Task: estimate the HSE06 result for neutral antisite Ga on the Al sublattice in ordered CaGa0.5Al0.5 (No. 63) (32-atom cell).
Answer: density of states N(E) averaged over approximately EF ± 0.4 eV 0.459 states/eV per atom

Q: What does HSE06 give for Fe on the Sn site in Au5Sn (No. 155) (1 in 4) (remark: doubtful)?
A: The density of states N(E) averaged over approximately EF ± 0.4 eV is 0.269 states/eV per atom and the total magnetic moment per cell is 3.813 Bohr magnetons.

Task: estimate the r2SCAN result for Ga on the Zn site in Sr2PtZn (No. 38) (1 in 6).
Answer: density of states N(E) averaged over approximately EF ± 0.4 eV 0.556 states/eV per atom

Task: estimate the LDA (VWN) result for ordered Sr0.5Ca0.5Ru2Ga5 (No. 12).
Answer: density of states N(E) averaged over approximately EF ± 0.4 eV 0.504 states/eV per atom

Task: estimate the HSE06 result for YbRh2Si2 (No. 139).
Answer: density of states N(E) averaged over approximately EF ± 0.4 eV 0.289 states/eV per atom

Task: estimate the HSE06 result for a neutral missing Zn atom in Ti4ZnN2 (No. 63) (42-atom cell).
Answer: density of states N(E) averaged over approximately EF ± 0.4 eV 0.326 states/eV per atom

Task: estimate the MS-PBEl result for Hf4SSe6Te (P3m1).
Answer: density of states N(E) averaged over approximately EF ± 0.4 eV 0.195 states/eV per atom

Task: estimate the rVV10 result for Cl on the S site (site 7 of 10) in Ta3NbMoS10 (No. 8) (1 in 30) (remark: doubtful: the average over energy may be far from the value at the Fermi level itself, and can even change the other way).
Answer: density of states N(E) averaged over approximately EF ± 0.4 eV 0.540 states/eV per atom

Task: estimate the MGGAC result for Sc3InO2 (No. 59).
Answer: density of states N(E) averaged over approximately EF ± 0.4 eV 0.312 states/eV per atom

Q: What does r2SCAN give for Ca on the La site in La6NbO12 (No. 148) (1 in 12) (remark: doubtful: the average over energy may be far from the value at the Fermi level itself, and can even change the other way)?
A: The density of states N(E) averaged over approximately EF ± 0.4 eV is 0.869 states/eV per atom.

Task: estimate the PBEsol result for TaW6Mo (No. 65).
Answer: density of states N(E) averaged over approximately EF ± 0.4 eV 0.416 states/eV per atom

Task: estimate the r2SCAN result for Y on the Ca site (14-fold site) in Ca4AuAg2In (No. 166) (1 in 16).
Answer: density of states N(E) averaged over approximately EF ± 0.4 eV 0.532 states/eV per atom

Q: What does HSE06 give for Sb on the Nb site in Zr3Ti2NbN6 (No. 156) (1 in 4)?
A: The density of states N(E) averaged over approximately EF ± 0.4 eV is 0.297 states/eV per atom.

Q: What does PBEsol give for neutral antisite La on the Ni sublattice (6-fold site) in LaZrNi8B2 (No. 191) (36-atom cell)?
A: The density of states N(E) averaged over approximately EF ± 0.4 eV is 0.565 states/eV per atom.

Q: What does r2SCAN give for a neutral Zr vacancy in Zr3RhCu2Al3 (P31m) (27-atom cell)?
A: The density of states N(E) averaged over approximately EF ± 0.4 eV is 0.695 states/eV per atom.

Task: estimate the PBEsol result for Pb on the Si site in orthorhombic PtSi (12.5% Pb).
Answer: density of states N(E) averaged over approximately EF ± 0.4 eV 0.261 states/eV per atom